HSE06 on r²SCAN geometries gives an O atom (bonded to 1 Ga and 2 Zn; to 1 Ga and 3 Zn without the defect; 2.96 Å from the defect) at an O vacancy (charge +2; the missing O was bonded to 2 In, 1 Ga and 1 Zn; nearest metals Zn at 2.5 Å, In at 2.5 Å, Ga at 2.7 Å, In at 2.8 Å and Zn at 3.1 Å) in InGaZnO4 in the amorphous phase (remark: such values missed their lab check; a learned potential made the glass) a ¹⁷O quadrupolar coupling constant C_Q of 4.38 MHz.